formula & case & method & remark & energy required to desorb the volatile reaction product [eV] \\
\hline
α-cristobalite SiO2(101) with 4.9 single silanols per nm² & etch step (*CH2)(*O)2SiF + HF(g) + HF(g) → (*CH2)(*O)SiF2 + *OH + HF(g) (HF breaking the Si-O back bond, with a second HF as the proton's relay; CH2 in place of one of the site's O neighbours), 1.63 nm² cell & HSE06-D3(BJ)//r2SCAN+rVV10 & not checked against measurements; a better way to the gas may need less & 0.51 \\